When a Ga atom (bonded to 4 O; 3.59 Å from the defect) at an O vacancy holding one H (charge +1; as H on metal; the missing O was bonded to 2 In and 1 Ga; nearest metals Ga at 1.5 Å, In at 2.2 Å, In at 2.7 Å, Ga at 3.5 Å and Ga at 3.6 Å) in InGaZnO$_4$ (amorphous, quench rate = 270 K/ps) is calculated with LAK on r²SCAN geometries (remark: such values missed their lab check; a learned potential made the glass), the ⁷¹Ga quadrupolar coupling constant C_Q is -11.1 MHz.